1. Hg3(AsO4)I (Cc): HSE06+D3 E_form -0.69 eV per atom
2. monoclinic CsSbP2S6 (P21): r2SCAN+rVV10 E_form -0.60 eV per atom
3. monoclinic CaCsGeSe3 (Cm): GGA-PBE E_form -1.16 eV per atom
4. trigonal Nb2TiC3 (P-3m1): r²SCAN E_form -0.77 eV per atom
5. hexagonal NaCuHfC3N6 (P63): r2SCANh E_form -0.45 eV per atom
6. orthorhombic GaKF4 (Cmc21): r²SCAN E_form -3.00 eV per atom
7. IrSiS (P21/c): r2SCAN+rVV10 E_form -0.65 eV per atom
8. triclinic ThFeI5Br (P-1): r2SCAN+U E_form -1.10 eV per atom
9. Li4Ba5Cd2S9 (R-3m): r2SCAN+rVV10 E_form -1.75 eV per atom
10. hexagonal SnHgBa (P63/mmc): r2SCAN+rVV10 E_form -0.72 eV per atom
11. hexagonal Ge2Sb2Te5 (P-3m1): r2SCAN+rVV10 E_form -0.09 eV per atom; vs measured: formation enthalpy = -96.16 kJ/mol (layered tetradymite-like, 298 K, silver-saturated, extrapolated from 455-505 K, EMF of galvanic cells)
12. cubic RhRb2Cl6 (Fm-3m): r2SCAN+rVV10 E_form -1.53 eV per atom
13. Li3Be2B (R-3m), no spin: r²SCAN E_form -0.01 eV per atom
14. cubic ScRb3F6 (Fm-3m): PBE0 E_form -3.41 eV per atom
15. Be2SiO4 (Cmmm): r²SCAN E_form -2.57 eV per atom; vs measured: Be2SiO4 (phenacite, R-3): formation enthalpy = -512.5 kcal/mol, or -3.175 eV/atom (298 K)
16. tetragonal CoCaN (P42/mmc): GGA-PBEsol E_form -0.68 eV per atom